We ran r2SCAN on Cu5O4(AsO4)2 in P-1 and found that its number of 2p electrons per oxygen atom in filled states is 4.9 and its mean energy of the filled oxygen 2p states measured from the valence band edge is -3.40 eV.

When TiTaNb in Fmm2, orthorhombic is calculated with r2SCAN, the nearest-neighbour spacing d(Nb–Nb) is 2.82 Å, the nearest-neighbour spacing d(Ta–Ta) is 2.82 Å and the nearest-neighbour spacing d(Ti–Ti) is 2.82 Å.

We ran r2SCAN on Pb₂UTeO₈ in P2₁/c, monoclinic and found that its number of 6s electrons per lead atom in filled states is 1.9, its mean energy of the filled lead 6s states measured from the valence band edge is -5.16 eV, its number of 6p electrons per lead atom in filled states is 0.9, its mean energy of the filled lead 6p states measured from the valence band edge is -2.83 eV, its number of 6d electrons per uranium atom in filled states is 1.7 and its mean energy of the filled uranium 6d states measured from the valence band edge is -3.70 eV.

When LaUTiO₆ in P3̄1c, trigonal is calculated with HSE06, the theoretical band gap is 3.3 eV.